First-principles data

Formula, Space group, Method, Difference between the lowest direct and fundamental band gaps (E_dir − E_g) in DD-r2SCANH [eV]
rubidium copper bromide (RbCuBr2), I4/mcm, DD-r2SCANH with spin-orbit coupling, 0.42
Na2TlNb3O9, P3c1, DD-r2SCANH with spin-orbit coupling, 0.29
cesium tantalum tungsten oxide (CsTaWO6), Ima2, DD-r2SCANH with spin-orbit coupling, 0.17
Ca3(BO3)2, R-3c, DD-r2SCANH, 0.02